r2SCAN gives cleavage through a sheet of La on Al sites in the (111) plane of Al in Fm-3m (3.63 La per nm² or 1 per 4 primitive cells of the plane, neutral cell, cut between atomic planes 2.30 Å apart) (remark: the guests by themselves already part the crystal) an unrelaxed W_sep at large separation of 1.650 J m⁻².